Calculated properties

* Ni3CoFe2Mn3 in Cmmm, No. 65: r²SCAN maximum on-site magnetic moment 3.75 μ_B, μ0M 2.31 T, spin polarization ratio at the Fermi energy (absolute value) 22 %, ferromagnetic stabilization energy relative to the lowest competing magnetic order 19 meV per magnetic atom